Computed values

Y6C3Se2S in C2/m, monoclinic (under biaxial strain of +1.5% in the (001) plane, other dimensions fixed) was studied in r2SCAN meta-GGA, where its lowest optical phonon frequency at Γ (imaginary shown as negative) equals 113.0 cm^-1.
Within LC-ωPBE, LiPbIrH6 in F-43m, cubic is found to have a lowest optical phonon frequency at Γ (imaginary shown as negative) of 47.19 cm^-1.
Within rev-vdW-DF2, 3R-TaSe2 is found to have a lowest optical phonon frequency at Γ (imaginary shown as negative) of 134.4 cm^-1.
Ta2Fe2Ir3Rh in Fmmm, orthorhombic was studied in MACE-MPA-0 (machine-learned potential), where its lowest optical phonon frequency at Γ (imaginary shown as negative) equals 39.54 cm^-1.
LuAgO2 in P63/mmc, hexagonal was studied in r2SCAN+D3(BJ), where its lowest optical phonon frequency at Γ (imaginary shown as negative) equals 19.63 cm^-1, its orientationally averaged electronic relative permittivity εr,∞ equals 4.864, its polarization-averaged long-wavelength refractive index equals 2.205 and its extraordinary minus ordinary refractive index equals -0.067.
Within MACE-MPA-0 (machine-learned potential), Sn4Si3C in P3m1 (+0.75% biaxial strain in the (0001) plane) is found to have a lowest optical phonon frequency at Γ (imaginary shown as negative) of 43.57 cm^-1.
AgAuAl2O4 in P-6m2, hexagonal ([0001] axis strained uniaxially by +2%) was studied in r2SCAN meta-GGA, where its lowest optical phonon frequency at Γ (imaginary shown as negative) equals 58.12 cm^-1, its lattice thermal conductivity at 300 K, averaged over x, y and z equals 32.78 W/m-K, its lattice thermal conductivity perpendicular to the c axis at 300 K equals 38.01 W/m-K, its lattice thermal conductivity κL along c at 300 K equals 22.32 W/m-K and its average κL at 300 K (isotopically pure) equals 33.00 W/m-K.
Within HSE06 hybrid DFT, BaPbWO6 in P312, trigonal is found to have a lowest optical phonon frequency at Γ (imaginary shown as negative) of 31.97 cm^-1.
Hf6PtAl2 in P-62m, hexagonal (at 4 gigapascals) was studied in DFT (PBEsol), where its lowest optical phonon frequency at Γ (imaginary shown as negative) equals 83.83 cm^-1.
SrAgI2Br in C2, monoclinic was studied in DFT (PBEsol), where its lowest optical phonon frequency at Γ (imaginary shown as negative) equals 18.41 cm^-1, its orientationally averaged electronic relative permittivity εr,∞ equals 4.507 and its polarization-averaged long-wavelength refractive index equals 2.123.
Within DFT (PBEsol), CaTl2I4 in C2/m (at 2 GPa) is found to have a lowest optical phonon frequency at Γ (imaginary shown as negative) of 21.24 cm^-1, an orientationally averaged electronic relative permittivity εr,∞ of 6.120 and a polarization-averaged long-wavelength refractive index of 2.474.
Ni5Cu in P4/mmm, tetragonal (in the unit cell of Ni5Ag) was studied in r2SCAN meta-GGA, where its lowest optical phonon frequency at Γ (imaginary shown as negative) equals 94.29 cm^-1.
YSi2 in P6/mmm (+2.4% shear strain between [0001] and [1-100]) was studied in HSE06 hybrid DFT, where its lowest optical phonon frequency at Γ (imaginary shown as negative) equals 119.8 cm^-1.
Within HSE06 hybrid DFT, AgAlS2 in P3m1, trigonal ((10-10) biaxial strain, ε = +0.5%) is found to have a lowest optical phonon frequency at Γ (imaginary shown as negative) of 27.81 cm^-1.
BaFeSeO6 in P312 was studied in PBEsol+U, where its lowest optical phonon frequency at Γ (imaginary shown as negative) equals 93.78 cm^-1.
Within r2SCAN meta-GGA, Ca4MgTe5 in Immm (+2% biaxial strain in the (001) plane, other dimensions held) is found to have a lowest optical phonon frequency at Γ (imaginary shown as negative) of -80.43 cm^-1, an orientationally averaged electronic relative permittivity εr,∞ of 6.101 and a polarization-averaged long-wavelength refractive index of 2.470.
Within r2SCAN meta-GGA, A15 V3Ge in Pm-3n, cubic is found to have a lowest optical phonon frequency at Γ (imaginary shown as negative) of 144.6 cm^-1.
MnCo in Cmmm, orthorhombic was studied in MEAM (force field) (remark: not the ground state), where its lowest optical phonon frequency at Γ (imaginary shown as negative) equals 144.0 cm^-1.
NbMn4Cd in F-43m, cubic was studied in DFT (PBEsol), where its lowest optical phonon frequency at Γ (imaginary shown as negative) equals 126.2 cm^-1.
CuS in P63mc (+1.2% biaxial strain in the (0001) plane) was studied in PET-OMat-S (machine-learned potential), where its lowest optical phonon frequency at Γ (imaginary shown as negative) equals 21.30 cm^-1.
YGaP2 in P-4m2, tetragonal was studied in AM05, where its lowest optical phonon frequency at Γ (imaginary shown as negative) equals 61.09 cm^-1.
CaAg2Zn2 in I4/mmm, tetragonal was studied in DFT (PBEsol), where its lowest optical phonon frequency at Γ (imaginary shown as negative) equals 89.18 cm^-1.
Within PET-OMAD-S (machine-learned potential), LaAgGa2 in R-3m, rhombohedral is found to have a lowest optical phonon frequency at Γ (imaginary shown as negative) of 86.05 cm^-1.
NaNiCl3 in R-3, rhombohedral was studied in MACE-MPA-0 (machine-learned potential), where its lowest optical phonon frequency at Γ (imaginary shown as negative) equals 93.74 cm^-1.
Within DFT (PBEsol), CaMnSi2O6 in R-3, rhombohedral ([11-20] axis strained uniaxially by -3%) is found to have a lowest optical phonon frequency at Γ (imaginary shown as negative) of 91.38 cm^-1.
Within SevenNet-0 (machine-learned potential), MgSc2CAs in P4/mmm is found to have a lowest optical phonon frequency at Γ (imaginary shown as negative) of -98.51 cm^-1.
W5Mo3 in P-4m2, tetragonal was studied in PET-MAD-S 1.6 (machine-learned potential), where its lowest optical phonon frequency at Γ (imaginary shown as negative) equals 88.79 cm^-1.
TiMo7 in P4/mmm, tetragonal ((001) biaxial strain, ε = -1%) was studied in PET-OMat-S (machine-learned potential), where its lowest optical phonon frequency at Γ (imaginary shown as negative) equals 148.7 cm^-1.
In2GaN2As in P3m1 was studied in DFT (PBEsol), where its lowest optical phonon frequency at Γ (imaginary shown as negative) equals 55.55 cm^-1.
Ga3Al2As4Sb in R3m, rhombohedral was studied in DFT (PBEsol), where its lowest optical phonon frequency at Γ (imaginary shown as negative) equals 37.38 cm^-1.
Lu3ScS8 in P1, triclinic (in the unit cell of YLu3S8) was studied in r2SCAN meta-GGA, where its lowest optical phonon frequency at Γ (imaginary shown as negative) equals 67.03 cm^-1, its orientationally averaged electronic relative permittivity εr,∞ equals 6.691 and its polarization-averaged long-wavelength refractive index equals 2.587.
Ti4Cr in I4/m was studied in SevenNet-l3i5 (machine-learned potential), where its lowest optical phonon frequency at Γ (imaginary shown as negative) equals 77.43 cm^-1.